Calculated properties

| Compound | System | Method | Remark | Result |
|---|---|---|---|---|
| (110) ZnF2 with one additional ZnF2 unit | ligand transfer F* + SiHCl(CH3)2 → Cl* + SiHF(CH3)2, which hands Cl to the added Zn atom (originally bonded to 5 F), lateral cell area of 1.65 nm² | ωB97M-V//r²SCAN+rVV10 | not checked against measurements; the product has a lower form | ΔE (most strongly bound state found → separated products) 1.23 eV |
| (0001) face of 4H-SiC with one hydrogen atom bonded to every surface silicon atom | etch step (*C)3Si• + CF3I(g) → (*C)3SiI + CF3(g) (the dangling bond taking I from CF3I), periodic slab with a lateral area of 0.98 nm² | HSE06-D3(BJ)//r²SCAN+rVV10 | not checked against measurements; on the hexagonally stacked one of this polytype's two terraces | ΔE (separated reactants → separated products) -1.30 eV; ΔE_rxn from isolated reactants to adsorbed products (before desorption) -1.38 eV; desorption energy E_des of the volatile product 0.08 eV |
| the reaction SiH2Cl2* → SiH2Cl* + Cl* on Si-terminated IrSi(011) (axes b < a < c) precovered with 5.1 F per nm² | 1.57 nm² cell | RPBE//rev-vdW-DF2 | not checked against measurements; it may split as it lands | ΔE_r (each adsorbed species calculated separately) 0.25 eV |
| the reaction Al(hfac)(CH3)2* → Al(CH3)2* + hfac* on Rh(211) | hfac: hexafluoroacetylacetonate | r²SCAN+rVV10//rev-vdW-DF2 | this method puts whole depositions too far uphill; the slab's lower magnetic state isn't used | ΔE_r (each adsorbed species calculated separately) 0.14 eV |
| clean Ge(001)-2×1 | reaction In(CH3)3(g) → In(CH3)2* + CH3* (dissociative adsorption; the two halves go to the two atoms of one dimer) at whichever two nearby dimer atoms give the lowest path (bare Ge and bare Ge), 2.56 nm² cell | HSE06-D3(BJ)//r²SCAN+rVV10 | not checked against measurements | reaction energy relative to the separated reactants -2.57 eV; reaction energy relative to the separated reactants, product at the best site found -2.52 eV |
| dissociation of adsorbed CO into adsorbed C and O atoms on Ir(111) with 3.9 preadsorbed CO per nm² | simulation cell of 1.03 nm² in the surface plane | optB88-vdW//rev-vdW-DF2 | not checked against measurements | ΔE_r (each adsorbed species calculated separately) 1.30 eV |
| N2O* dissociation to NO* + N* on C2H5/Ru(0001) with 4.9 C2H5 species/nm² | simulation cell of 1.02 nm² in the surface plane | rev-vdW-DF2 | not checked against measurements; the layer has a lower arrangement that the search missed; the search may have missed a lower arrangement of the layer | ΔE_r (each adsorbed species calculated separately) -2.18 eV |
| (110)-oriented IrO2 with a clean surface | etch step *OH + *OH → *O + H2O(g) (H2O forming from OH and a neighbouring OH; once the site has reacted with 2 HBr), lateral cell area of 1.20 nm² | rev-vdW-DF2//r²SCAN+rVV10 | not checked against measurements; the initial surface may have a lower form | reaction energy to the adsorbed products, before desorption 1.37 eV |
| silicon (100) surface in the 2×1 reconstruction with one hydrogen atom at each end of every dimer | etch step (*Si)2(*SiH)SiH + F2(g) → (*Si)(*SiH)SiHF + *SiF (F2 breaking the Si-Si back bond; doped with P; P in place of a subsurface Si, two bonds from the site), periodic slab with a lateral area of 1.18 nm² | rev-vdW-DF2//r²SCAN+rVV10 | not checked against measurements; a state is metallic, and so sensitive to the k-mesh | reaction energy at the most favourable site found (product relative to separated reactants) -6.59 eV |
| *CH2CH → *CH2 + *CH on the Al-terminated (100) facet of NiAl | - | r²SCAN+rVV10//rev-vdW-DF2 | not checked against measurements | ΔE_r (each adsorbed species calculated separately) -0.48 eV |
| amorphous SiBCN network in which 8% of the atoms are hydrogen (simulation cell Si28B24N54C8H10) | reaction B-N + HBr → B-Br + H-N of one molecule with one B-N bond, lowest located in a site search for this bond type | r²SCAN+rVV10 | this method missed its lab check on reaction energies; the glass is a bond-switching model; this glass's gap and easiest reactions may be those of defects; the attacked bond doesn't fully break | Δ_rE relative to the infinitely separated molecule and glass, negative if exoergic -1.95 eV |
| reaction Hf(NH2)CpCl3* → HfCpCl3* + NH2* on Hf/N-terminated HfN(100) | - | rev-vdW-DF2 | this method puts whole depositions too far uphill | ΔE_r (each adsorbed species calculated separately) 0.11 eV |
| the reaction Zr(CH2)* → Zr* + CH2* on Al-terminated D023-ZrAl3(110) | - | optB88-vdW//rev-vdW-DF2 | this method puts whole depositions too far uphill | ΔE_r (each adsorbed species calculated separately) -0.02 eV |
| reaction Pt(CH2)(CH3)(cod)* → Pt(CH3)(cod)* + CH2* on Pt(111) | cod: 1,5-cyclooctadiene | rev-vdW-DF2 | this method puts whole depositions too far uphill; an adsorbate's ring lies on the surface, and has nearly left its metal | ΔE_r (each adsorbed species calculated separately) -0.35 eV |
| the reaction CH3C* → CH2C* + H* on Al/Ru-terminated RuAl(110) | - | RPBE//rev-vdW-DF2 | not checked against measurements | ΔE_r (each adsorbed species calculated separately) 0.24 eV |
| dissociation of adsorbed CH3C(CH)CH3 into adsorbed CH3CCH3 and CH on the (110) surface of tetragonal MoSi2, Mo/Si-terminated | - | optB88-vdW//rev-vdW-DF2 | not checked against measurements | ΔE_r (each adsorbed species calculated separately) -0.45 eV |
| reaction acac* → CH3C(O)CHC(CH2)O* + H* on Al/Cu-terminated θ-CuAl2(101) | acac: acetylacetonate | optB88-vdW//rev-vdW-DF2 | not checked against measurements | ΔE_r (each adsorbed species calculated separately) 0.16 eV |
| amorphous SiO2 surface with 4.1 OH groups per square nanometer | reaction O-H* + O-In(OH)2* → (O)2In(OH)* + H2O (condensation; following O-H* + InMe3 → O-InMe2* + CH4 and then O-InMe2* + H2O → O-InMe(OH)* + CH4 and then O-InMe(OH)* + H2O → O-In(OH)2* + CH4; the grafted In is bonded to one O and one OH of the surface), periodic cell with a 1.45 nm² cross section | HSE06-D3(BJ)//r²SCAN+rVV10 | not checked against measurements; one patch of a glass that a learned potential made | reaction energy to the separated products 0.98 eV; reaction energy to the separated products, at the best site found 0.89 eV; reaction energy to the adsorbed products, before desorption 0.07 eV; E_des of the gas-phase product 0.91 eV |
| hydroxylated α-Al2O3(0001), with 15.3 bridging OH per nm² | reaction O-H* + (O)2GaEt* → (O)3Ga* + C2H6 (later ligand exchange; following O-H* + GaEt3 → O-GaEt2* + C2H6 and then O-H* + O-GaEt2* → (O)2GaEt* + C2H6; the grafted Ga is bonded to two O and one OH of the surface), periodic cell with a 1.37 nm² cross section | RPBE//r²SCAN+rVV10 | not checked against measurements | reaction energy to the separated products 0.01 eV; reaction energy to the adsorbed products, before desorption 0.28 eV; E_des of the gas-phase product -0.27 eV |
| the reaction CH3CH2OH* → CH2CH2OH* + H* on Mo(110) precovered with 2.7 CH2CHCH2 per nm² | 1.12 nm² cell | RPBE//rev-vdW-DF2 | not checked against measurements | ΔE_r (each adsorbed species calculated separately) 0.07 eV |
| GaF3(01-12) at its fivefold site | ligand transfer F* + BCl3 → Cl* + BFCl2, which hands Cl to a top Ga atom (originally bonded to 5 F; already with 1 Cl in place of as many F), lateral cell area of 2.01 nm² | HSE06-D3(BJ)//r²SCAN+rVV10 | not checked against measurements; other bonds change too; the ligand ends on another atom | ΔE_rxn (separated reactants → separated products) -1.07 eV; desorption energy of the volatile product -0.03 eV |
| amorphous Si52N56H16 (a model of Si-rich SiN:H at 13 at.% H concentration) | reaction Si-H + NH3 → Si-NH2 + H2 of one molecule with one Si-H bond, at one 1.49 Å bond picked for a low product, with the attacked Si bonded to 1 H, 2 N and 1 Si, and the leaving H to 1 Si | PBE0-D3(BJ) on r²SCAN+rVV10 geometries | the same calculation in r2SCAN+rVV10 missed its lab check on reaction energies; the glass is a bond-switching model | ΔE_rxn (vs. free molecule + empty glass, by-product removed to the gas phase, negative = favourable) -0.79 eV |
| stepped silicon (001)-(2×1) surface, rebonded SB edge structure, all other surface sites capped by H | reaction Br* + H* → HBr(g) (recombinative desorption) at two neighbouring rebonded atoms at a step's foot (Si-Br and Ge-H), 4.73 nm² slab cell | rev-vdW-DF2//r²SCAN+rVV10 | not checked against measurements | reaction energy to the separated products 2.79 eV |
| unpassivated W(110) surface | reaction TiCl2* → TiCl* + Cl* (further dissociation; following TiCl4 → TiCl3* + Cl* and then TiCl3* → TiCl2* + Cl*; the grafted Ti is bonded to four W of the surface), 1.13 nm² slab cell | RPBE//r²SCAN+rVV10 | not checked against measurements | reaction energy ΔE 0.78 eV; reaction energy into the product at the optimal site identified 0.59 eV |
| amorphous sp²-bonded BN | reaction B-N + HBr → B-Br + H-N of one molecule with one B-N bond, at one 1.44 Å bond picked for a low transition state, with the attacked B bonded to 3 N, and the leaving N to 3 B at angles of 106° and 112° to the bond | r²SCAN+rVV10 | this method missed its lab check on reaction energies; the glass is a bond-switching model; the molecule falls apart with no barrier; the attacked bond doesn't fully break | Δ_rE relative to the infinitely separated molecule and glass, negative if exoergic -1.22 eV |
| the reaction CH3C(C)NC(CH2)NC(CH2)CH2* → CH3C(C)NCCH2* + CH2C(CH2)N* on Al/Cu-terminated η2-CuAl(001) (axes b < c < a) | - | RPBE//rev-vdW-DF2 | not checked against measurements | ΔE_r (each adsorbed species calculated separately) -0.70 eV |
| OSG (SiCOH) with one methyl group per three Si atoms (modeled as Si30C10O55H30) | reaction Si-O + CH3OH → Si-OCH3 + H-O of one molecule with one Si-O bond, averaged over 3 representative bonds | r²SCAN on r²SCAN+rVV10 geometries | the same calculation in r2SCAN+rVV10 missed its lab check on reaction energies; the glass is a bond-switching model | Δ_rE relative to the infinitely separated molecule and glass, negative if exoergic 0.70 eV |
| otherwise clean AlN(10-10) | reaction Al(CH3)2* + H* → AlCH3* + CH4(g) (elimination from an adsorbed fragment; the group's CH3 leaves with the other site's H) at two bonded surface atoms (Al-H and N-Al(CH3)2), 1.23 nm² cell | r²SCAN+rVV10 | not checked against measurements; the surface rearranged as it relaxed | reaction energy to the separated products 1.19 eV; reaction energy to the adsorbed products, before desorption 0.80 eV; E_des of the gas-phase product 0.39 eV |
| reaction Al(dmap)I* → AlI* + dmap* on Al-terminated Ni2Al3(10-11) | dmap: 1-dimethylamino-2-propoxide | rev-vdW-DF2 | this method puts whole depositions too far uphill | ΔE_r (each adsorbed species calculated separately) 0.01 eV |
| TiN(111) surface with every next-layer N site occupied by NH | reaction N-TiCl3* + NH2 → N-TiCl2(NH2)* + Cl (ligand's substitution by a radical; following N-H* + TiCl4 → N-TiCl3* + HCl; the grafted Ti is bonded to one N and two NH of the surface), 0.93 nm² slab cell | RPBE//r²SCAN+rVV10 | not checked against measurements | ΔE_rxn from the separated reactants to the separated products 0.64 eV |
| reaction NiCp(NO)* → Ni(cyclo[CCHCHCHCH])(NO)* + H* on Ni-terminated δ-Ni2Si(100) (axes b < a < c) precovered with 15.3 Si per nm² | simulation cell of 1.05 nm² in the surface plane | r²SCAN+rVV10//rev-vdW-DF2 | this method puts whole depositions too far uphill; the surface itself rearranges; an adsorbed state may be short-lived | ΔE_r (each adsorbed species calculated separately) -0.26 eV |
| the reaction TiCpCl3* + Si* → TiCpCl2* + SiCl* on Si-terminated TiSi(210) (axes b < c < a) | - | RPBE//rev-vdW-DF2 | this method puts whole depositions too far uphill | ΔE_r (each adsorbed species calculated separately) -0.20 eV |